Computed values

Formula, Symmetry, Case, Functional, Remark, Result
AlCo3Y2, "R-3m, no. 166", -, r2SCAN, -, density 6.712 g/cm^3; mean nearest-neighbour (NN) spacing 2.584 Å; a-axis length 5.313 Å; cell parameter along the c axis 11.59 Å; mean distance d_avg of the 16 nearest atoms from the Y site 3.038 Å
PbSn2Si, "P3m1, no. 156", -, HSE06, -, K_0 46 GPa
Ni2CoFe, "P4/mmm, no. 123", +1% biaxial strain in the (001) plane, MACE-MPA-0 (machine-learned potential), -, strain energy E_s 2.015 meV per atom; average in-plane stress (tensile positive) 2.794 GPa
Hf3Si2, "P4/mbm, no. 127", +0.5% biaxial strain in the (001) plane, HSE12s+SOC, -, computed band gap 0.00 eV
Mg3ZnSe4, R-3m, -, PET-OMAD-S (machine-learned potential), without LO-TO splitting, highest phonon wavenumber at q = 0 (without LO–TO splitting) 316 cm^-1
Nb3Zr3N4, "R32, no. 155", -, r2SCAN, doubtful, "ρ_ab (phonon-limited, 300 K) 153.8 μΩ·cm; phonon-induced electrical resistivity in the c direction at 300 K 185.5 μΩ·cm; e-ph coupling constant 1.302; electronic mean free path ℓ at 300 K 1.406 nm"
RhCaP, "P6_3/mmc, no. 194", -, LDA, -, density of states within about 0.2 eV of the Fermi energy 0.638 states/eV per atom
Sn2TiSe6, "C2/m, no. 12", on the lattice of ZrSn2Se6, r2SCAN+D3(BJ), without LO-TO splitting, highest phonon wavenumber at q = 0 (without LO–TO splitting) 258 cm^-1
Al3BP4, "P6_3mc, no. 186", -, PBEsol, -, volume 18.0 Å³/atom
BaPtZnGa2, I-4m2, -, HSE06, without LO-TO splitting, highest phonon wavenumber at q = 0 (without LO–TO splitting) 194 cm^-1
AuKC2, "P4_2/mmc, no. 131", -, r2SCAN, -, computed minimum vertical band gap 2.230 eV
CdAg2SiSe2S2, "Pc, no. 7", -, PBEsol, -, K_0 61 GPa